Relaxed structures from a DFT study of the aqueous cleavage of the Si-O bond of SiF3-OSi(OH)3 (a cluster model of SiO2) by HF2⁻; 2 further explicit waters

They can include metastable forms and fragments. Learned potentials proposed many of the starting structures.

The reactants' complex (5 F, 8 H, 6 O and 2 Si atoms, charge -1, singlet), relaxed in B3LYP-D4 in a continuum of water:
21
pbc="F F F"
O -1.303 -0.297 -1.124
Si -1.237 0.368 0.358
O -2.352 -0.322 1.31
O -1.487 1.968 0.41
O 0.282 0.084 0.967
Si 1.677 -0.644 1.009
F 2.162 -1.213 -0.388
F 1.619 -1.905 1.978
F 2.825 0.282 1.588
F 2.084 1.76 -0.984
F 0.642 3.333 -0.167
O 0.674 0.4 -2.784
O -1.957 -2.973 1.605
H -0.602 -0.044 -1.79
H -2.277 -1.305 1.429
H -0.711 2.555 0.192
H 1.388 2.543 -0.576
H 0.393 1.024 -3.47
H 1.252 0.925 -2.177
H -2.043 -3.439 0.758
H -1.028 -3.099 1.858

The products' complex (5 F, 8 H, 6 O and 2 Si atoms, charge -1, singlet), relaxed in B3LYP-D4 in a continuum of water:
21
pbc="F F F"
O -1.568 1.462 1.051
Si -2.16 0.805 -0.341
O -2.369 -0.809 -0.205
O -1.112 1.214 -1.517
O -3.61 1.498 -0.622
Si 1.622 -1.596 -0.684
F 2.118 -2.907 0.244
F 0.896 -2.534 -1.864
F 0.162 -1.528 0.212
F 1.189 -0.131 -1.449
F 3.097 -1.573 -1.488
O 1.181 1.706 1.273
O 2.394 -0.489 0.653
H -1.994 1.241 1.894
H -1.527 -1.298 -0.077
H -0.252 0.737 -1.54
H 0.198 1.633 1.252
H -4.161 1.167 -1.347
H 1.894 0.361 0.913
H 1.399 2.006 2.169
H 2.604 -0.964 1.474

An intermediate (5 F, 8 H, 6 O and 2 Si atoms, charge -1, singlet), relaxed in B3LYP-D4 in a continuum of water:
21
pbc="F F F"
O 2.421 -1.427 1.543
Si 1.523 -0.541 0.504
O 1.324 1.005 1.051
O 2.357 -0.618 -0.888
O 0.014 -1.079 0.281
Si -1.43 -1.311 1.038
F -2.237 -1.245 -0.475
F -2.012 -2.822 1.241
F -2.338 -0.044 1.529
F -0.717 -1.379 2.57
F 0.86 0.053 -3.005
O -0.598 2.53 -0.267
O -1.245 0.711 -2.117
H 2.121 -1.492 2.462
H 2.11 1.525 1.28
H 1.874 -0.367 -1.711
H -0.089 0.338 -2.613
H 0.07 2.05 0.273
H -1.325 2.726 0.345
H -1.055 1.42 -1.437
H -1.628 -0.034 -1.605

An intermediate (5 F, 8 H, 6 O and 2 Si atoms, charge -1, singlet), relaxed in B3LYP-D4 in a continuum of water:
21
pbc="F F F"
O 2.341 0.281 1.728
Si 1.117 0.721 0.746
O 1.851 1.288 -0.578
O 0.117 1.825 1.419
O 0.165 -0.598 0.345
Si -1.059 -1.493 1.542
F -1.952 -1.899 0.178
F -1.903 -0.005 1.643
F -2.114 -2.228 2.609
F -0.12 -2.877 1.365
F -0.028 -0.94 2.773
O -0.23 -0.936 -2.154
O 0.272 1.716 -2.753
H 2.072 -0.172 2.543
H 1.307 1.536 -1.366
H -0.762 1.461 1.65
H -0.009 -0.775 -0.658
H -1.153 -1.203 -2.294
H 0.703 1.979 -3.582
H -0.459 2.344 -2.633
H -0.155 -0.025 -2.523

An intermediate (5 F, 8 H, 6 O and 2 Si atoms, charge -1, singlet), relaxed in B3LYP-D4 in a continuum of water:
21
pbc="F F F"
O -0.353 -2.204 0.147
Si 0.244 -1.204 1.332
O -0.798 -1.08 2.597
O 1.601 -1.971 1.846
O 0.485 0.205 0.632
Si -0.199 1.809 0.541
F 0.766 2.114 -0.858
F -1.234 1.506 1.885
F 1.002 2.44 1.553
F -0.889 3.352 0.374
F -1.477 1.204 -0.518
O 1.24 0.168 -2.633
O -0.981 -0.82 -1.951
H -0.525 -3.142 0.321
H -1.218 -0.196 2.613
H 2.022 -1.655 2.66
H 1.173 0.938 -2.017
H 1.269 0.546 -3.527
H -1.296 -0.011 -1.429
H -0.768 -1.499 -1.232
H -0.064 -0.501 -2.334

An intermediate (5 F, 8 H, 6 O and 2 Si atoms, charge -1, singlet), relaxed in B3LYP-D4 in a continuum of water:
21
pbc="F F F"
O -2.568 -1.38 0.434
Si -0.98 -1.127 0.745
O -0.969 -0.052 1.991
O -0.267 -2.55 1.131
O -0.215 -0.433 -0.507
Si 1.538 -0.361 -0.881
F 3.171 -0.179 -1.246
F 1.656 -2.05 -0.864
F 1.155 -0.283 -2.515
F -1.697 0.907 -1.968
F 1.876 -0.25 0.768
O 1.397 1.539 -0.84
O 0.031 2.407 1.193
H -2.816 -2.105 -0.16
H -1.593 -0.157 2.725
H 0.554 -2.728 0.636
H -0.393 1.598 1.561
H 0.842 1.915 -0.073
H 1.065 1.934 -1.662
H -1.087 0.37 -1.402
H -0.703 2.986 0.935
